Computed values

Q: What does r²SCAN-L give for AgBaGa3Hg in P63/mmc?
A: The electronic density of states near the Fermi level (within about 0.4 eV) is 0.351 states/eV per atom.

Task: estimate the BEEF-vdW result for the neutral Ga vacancy (V_{Ga}) (5-fold site) in Cu2Ga2Y in P4/nmm (supercell of 30 atoms).
Answer: electronic density of states near the Fermi level (within about 0.4 eV) 0.526 states/eV per atom

Task: estimate the HISS result for ordered Hf0.25Zr0.75Zn2 in P3m1.
Answer: electronic density of states near the Fermi level (within about 0.4 eV) 0.741 states/eV per atom

Q: What does DFT (PBEsol) give for Ru4Pt in P63/mmc?
A: The electronic density of states near the Fermi level (within about 0.4 eV) is 0.926 states/eV per atom.